The band of the antisymmetric deformation of CH3 bonded to C (2 modes per cell) at the reacting site before the step O-Ru(EtCp)* + N2H4 → O-Ru(NHNH2)* + EtCpH (earlier: Ru(EtCp)(dmpd) binds at O-H and loses dmpd as Hdmpd; dmpd = 2,4-dimethylpentadienyl) on Q³ α-cristobalite SiO$_{2}$(101) surface (4.9 SiOH nm⁻²) (A$_{cell}$ = 1.6 nm²) was studied in PBEsol (remark: such values missed their lab check in r2SCAN+rVV10; another conformer than in r2SCAN+rVV10), where its harmonic wavenumber (intensity-weighted mean) equals 1426 cm-1.